Calculated properties

We ran transition-state theory on optB88-vdW//r2SCAN+rVV10 (no better than guessing on published processes) on the initial uptake of tetrakis(ethylmethylamido)hafnium with no inhibitor on Ru(0001) + 1 ML H (fcc) vs. a-SiO2, 4.1 OH/nm² (precursor at 10 Pa) (remark: r2SCAN+rVV10 missed its lab check on sticking probabilities; first steps on ideal surfaces, not a film's selectivity; one patch of a glass that a learned potential made; the slab has a lower form; this approach missed its lab check on selectivity; uptake on H-covered Ru may be too high; uptake on SiO2 may be too high) and found that its uptake-rate ratio, H-covered Ru over SiO2, as log10, at 250 °C is -4.9 and its uptake-rate ratio, H-covered Ru over SiO2, as log10, at 350 °C is -5.2.